formula & symmetry & system & theory & remark & result \\
\hline
MgPd3Cu2 & P-3m1 & - & PET-OMAD-S (machine-learned potential) & - & lowest optical phonon at the zone centre (negative if imaginary) 93.15 cm⁻¹ \\
Y$_2$OS$_2$ & P4/nmm, no. 129 & - & HISS & - & mean electron effective mass 0.38 electron masses \\
Sc$_2$In$_2$P$_3$F$_3$ & C2, no. 5 & +3% uniaxial strain along [010] & PBEsol & - & volume 20 Å³ per atom \\
InGa$_6$P$_5$As$_2$ & R3m, no. 160 & - & r2SCAN & - & hole mass (harmonic mean over directions) 0.281 m_e \\
CdAl$_2$O$_4$ (cadmium aluminate) & P2$_1$/m, no. 11 & +2% biaxial strain in the (001) plane, other dimensions held & TASK & - & theoretical band gap 4.2 eV \\
MnNiSn & P63/mmc & - & r2SCAN & - & elastic constant C13 55.10 GPa; elastic constant C33 145.6 GPa; elastic constant C44 41.97 GPa; largest spin moment on one atom 3.927 μB; orbital moment of the most magnetic element 0.009 μB; Poisson's ratio (Hill average) 0.349 \\
Na3PuO4 & Fmmm & +2.4% biaxial strain in the (001) plane & PBEsol & without LO-TO splitting & highest zone-center phonon frequency 593 cm⁻¹ \\
Hf$_4$TiV & Amm2, no. 38 & - & HSE06 & - & density of states within about 0.2 eV of the Fermi level 0.714 states/eV per atom; spin polarisation near the Fermi level 1.63 %; largest spin moment on one atom 2.462 μB \\
SmAuO$_2$ & R$\bar{3}$m, no. 166 & - & MACE-MPA-0 (machine-learned potential) & - & shear modulus (Hill average) 29.60 GPa; Young's modulus (Hill average) 81.15 GPa; elastic constant C11 160.3 GPa; elastic constant C12 76.37 GPa; elastic constant C13 70.63 GPa; elastic constant C33 187.2 GPa \\
Pb$_4$SnSe$_2$Te$_3$ & Imm2, no. 44 & - & PBEsol & - & theoretical band gap 0.2 eV \\
C$_2$H$_5$NO$_2$ & P1, no. 1 & at 4 GPa & rVV10 & - & theoretical smallest direct gap 4.789 eV \\
ZrScTi$_2$Ni$_8$Zn$_4$ & I4/mmm, no. 139 & - & r2SCAN & - & density 7.697 g/cm³; mean distance to the nearest neighbour 2.537 Å; lattice constant a 5.912 Å; lattice constant c 11.89 Å; mean distance from the Zn site to its first shell of neighbours 2.674 Å \\
KGaTe2 & Cccm & - & mBJ & - & mean electron effective mass 1.05 electron masses \\
WTiSi$_2$ & Pmn2$_1$, no. 31 & -2.4% biaxial strain in the (010) plane & LDA & - & theoretical band gap 0.0 eV \\
Cd$_4$Sn$_3$Se$_2$Te$_5$ & R3m, no. 160 & on the lattice of Pb4Sn3Se2Te5 & r2SCAN & - & density of states within about 0.4 eV of the Fermi level 0.186 states/eV per atom \\
Fe$_5$CoNi & Cm, no. 8 & -4.5% biaxial strain in the (100) plane & r2SCAN & - & net magnetic moment 2.4 μB per atom \\